{"compound": "Cu2 F7 K2 Rb1", "space_group": "I4/mmm, no. 139", "method": "r2SCAN+U", "nearest neighbours (Cu–F) [Å]": 1.89, "nearest neighbours (K–F) [Å]": 2.61, "nearest neighbours (Rb–F) [Å]": 2.87}
{"compound": "Rb3Pr3P4S16", "space_group": "P-1", "method": "r2SCAN+rVV10", "elastic constant (C24) [GPa]": 4.9, "elastic constant (C25) [GPa]": -1.0, "elastic constant (C26) [GPa]": 0.6, "elastic constant (C34) [GPa]": 4.7, "elastic constant (C35) [GPa]": 2.4, "elastic constant (C36) [GPa]": 0.3}
{"compound": "CaYbNBr", "space_group": "R3m", "method": "DFT (r2SCAN)", "energy above hull [meV/atom]": 32, "cohesive energy [eV/atom]": 4.21, "density [g/cm³]": 6.41, "formation energy with spin-orbit coupling [eV/atom]": -1.648}
{"compound": "Mg1 S6 Ta3", "space_group": "P6₃22, no. 182", "method": "DFT (r2SCAN)", "formation energy [eV per atom]": -1.38}
{"compound": "Cr2 Ni9 Sn1", "space_group": "P4/mmm, no. 123", "method": "DFT (r2SCAN)", "field gradient Vzz (Cr) [×10²¹ V/m²]": 0.01, "field gradient Vzz (Sn) [×10²¹ V/m²]": 1.21, "field gradient's asymmetry (Sn)": 0.00}
{"compound": "AcOAt", "space_group": "P4/nmm", "method": "r2SCAN+rVV10", "hole mass (in the ab plane) [m_e]": 0.69, "hole mass (along c) [m_e]": 1.9}
{"compound": "Ag3(NO3)2(N3)", "space_group": "Cmc21", "method": "DFT (r2SCAN)", "calculated least direct gap slope with log volume [eV]": 2.03, "hydrostatic bulk modulus [GPa]": 31.5}
{"compound": "Cl4 Cs1 Ni1 Rb1", "space_group": "P2₁/m, no. 11", "method": "r2SCAN+U+rVV10", "mean Bader charge (Cs) [e]": 0.88, "mean Bader charge (Rb) [e]": 0.86, "mean Bader charge (Ni) [e]": 1.11, "mean Bader charge (Cl) [e]": -0.71}
{"compound": "Bi3 Cu1 Pd12", "space_group": "P4/mmm, no. 123", "method": "DFT (r2SCAN)", "calculated band gap with spin-orbit coupling [eV]": 0.00}
{"compound": "Ca1 La2 Ru1 Y1", "space_group": "P4/mmm, no. 123", "method": "DFT (r2SCAN)", "unscreened plasma energy of free electrons [eV]": 3.12, "least unscreened plasma energy over polarisations [eV]": 3.02, "lowest plasmon [eV]": 10.20, "plasmonic quality −ε1/ε2 at 633 nm": 0.23, "sunlight absorbed by an opaque piece [%]": 42, "daylight through a 10 nm film [%]": 31}
{"compound": "FeTaO4", "space_group": "C2/m", "method": "r2SCAN+U", "distance to the next valence band of its spin [eV]": 0.13}
{"compound": "Fe4 Ge2 Si2 Zr3", "space_group": "Immm, no. 71", "method": "DFT (r2SCAN)", "electrons per atom (filled shells, Zr 4d)": 3.2, "band centre from the Fermi level (filled shells, Zr 4d) [eV]": -2.52, "electrons per atom (filled shells, Fe 3d)": 6.8, "band centre from the Fermi level (filled shells, Fe 3d) [eV]": -2.53, "electrons per atom (filled shells, Ge 4s)": 1.3, "band centre from the Fermi level (filled shells, Ge 4s) [eV]": -9.38}
{"compound": "La4MgZn3", "space_group": "Pmmm", "method": "DFT (r2SCAN)", "states at the Fermi level [per eV per atom]": 1.03}
{"compound": "Cu2HgSiTe2Se2", "space_group": "C2", "method": "r2SCAN+rVV10", "electron mass (at 21° from the normal to the ab plane) [m_e]": 0.071, "electron mass (along b) [m_e]": 0.083, "electron mass (at 21° from a) [m_e]": 0.097}
{"compound": "F5 Mn6 O7", "space_group": "Amm2, no. 38", "method": "r2SCAN+U", "formation energy [eV per atom]": -2.27}
{"compound": "CaY2Pd4Ga2", "space_group": "C2/m", "method": "DFT (r2SCAN)", "resistivity times mean free path along worst axis [×10⁻¹⁶ Ω m²]": 28.9}
{"compound": "Cr14 S20 V1", "space_group": "C2/m, no. 12", "method": "DFT (r2SCAN)", "nearest neighbours (Cr–S) [Å]": 2.36, "nearest neighbours (V–S) [Å]": 2.46}
{"compound": "Sc5Mg2Rh2Cu", "space_group": "P4/mbm", "method": "DFT (r2SCAN)", "field gradient Vzz (Mg) [×10²¹ V/m²]": -0.41, "field gradient's asymmetry (Mg)": 0.30, "quadrupole coupling size (Mg) [MHz]": 1.97, "highest NQR line (Mg) [MHz]": 0.581, "field gradient Vzz (Rh) [×10²¹ V/m²]": -6.09, "field gradient's asymmetry (Rh)": 0.94}
{"compound": "In1 N1 O1 Zn1", "space_group": "Pmc2₁, no. 26", "method": "hybrid DFT (HSE06)", "calculated least direct gap [eV]": 1.34, "calculated band gap with spin-orbit coupling [eV]": 1.34}
{"compound": "KOs2O6", "space_group": "P-1", "method": "DFT (r2SCAN)", "elastic constant (C11) [GPa]": 137, "elastic constant (C12) [GPa]": 56.3, "elastic constant (C13) [GPa]": 69.4, "elastic constant (C22) [GPa]": 288, "elastic constant (C23) [GPa]": 85.8, "elastic constant (C33) [GPa]": 194}
{"compound": "Fr2AmTe3O12", "space_group": "R-3m", "method": "hybrid DFT (HSE06)", "calculated least direct gap [eV]": 3.23}
{"compound": "C₁₂H₈Cl₆O₂", "space_group": "P1̄, no. 2", "method": "r2SCAN+rVV10", "electron mass (at 3° from b) [m_e]": 4.7, "electron mass (at 5° from the normal to the bc plane) [m_e]": 24}
{"compound": "CuMn3Cr8S16", "space_group": "R3m", "method": "DFT (r2SCAN)", "bulk modulus [GPa]": 92}
{"compound": "Pt3 Rh4 V1", "space_group": "I4/mmm, no. 139", "method": "DFT (r2SCAN)", "volume [Å³ per atom]": 14.2}
{"compound": "Al1 Ga1 Mo1", "space_group": "P1, no. 1", "method": "DFT (r2SCAN)", "elastic constant (C11) [GPa]": 277, "elastic constant (C12) [GPa]": 86.0, "elastic constant (C13) [GPa]": 95.4, "elastic constant (C22) [GPa]": 273, "elastic constant (C23) [GPa]": 83.4, "elastic constant (C33) [GPa]": 340}
{"compound": "Ag1 Cl5 Fe1 K1", "space_group": "C2/c, no. 15", "method": "r2SCAN+U+rVV10", "electron density of states mass [m_e]": 15, "effective density of conduction states at 300 K [per cm³]": 1.5e+21, "distance to the next conduction band of its spin [eV]": 0.00, "hole mass [m_e]": 3.0, "hole density of states mass [m_e]": 6.3, "effective density of valence states at 300 K [per cm³]": 3.9e+20}
{"compound": "Na3Tm3ZrS8", "space_group": "R-3m", "method": "DFT (r2SCAN)", "mean Bader charge (Na) [e]": 0.87, "mean Bader charge (Tm) [e]": 1.98, "mean Bader charge (Zr) [e]": 2.24, "mean Bader charge (S) [e]": -1.35}
{"compound": "Cu1 Mg1 Ru2 Y4", "space_group": "R3̄m, no. 166", "method": "DFT (r2SCAN)", "resistivity times mean free path along worst axis [×10⁻¹⁶ Ω m²]": 14.1}
{"compound": "Al1 Cr1 O6 Y2", "space_group": "P2₁/c, no. 14", "method": "r2SCAN+U shifted to the HSE06 gap", "refractive index at 589 nm (nearly perpendicular to the ab plane)": 2.00, "refractive index at 589 nm (at 16° from b)": 2.02, "refractive index at 589 nm (at 18° from a)": 2.02}
{"compound": "Sr2RhAuAl4", "space_group": "Amm2", "method": "DFT (r2SCAN)", "mean Bader charge (Sr) [e]": 1.35, "mean Bader charge (Rh) [e]": -3.61, "mean Bader charge (Au) [e]": -3.18, "mean Bader charge (Al) [e]": 1.02}
{"compound": "Cu1 Ga6", "space_group": "Cmcm, no. 63", "method": "DFT (r2SCAN)", "remark": "elastically unstable", "elastic constant (C11) [GPa]": 101, "elastic constant (C12) [GPa]": 53.7, "elastic constant (C13) [GPa]": 57.7, "elastic constant (C22) [GPa]": 88.5, "elastic constant (C23) [GPa]": 52.2, "elastic constant (C33) [GPa]": 116}
{"compound": "ZnSi23", "space_group": "Pm-3n", "method": "DFT (r2SCAN)", "volume [Å³ per atom]": 22.1}